First-principles data

Within r2SCAN+D3(BJ), WV3S8 [P-6m2] (on the lattice of WMo3S8) is found to have a lowest optical phonon at the zone centre (negative if imaginary) of 17.27 cm⁻¹. LiScSn2O6 [R3] was studied in r2SCAN meta-GGA, where its formation energy equals -2.38 eV/atom.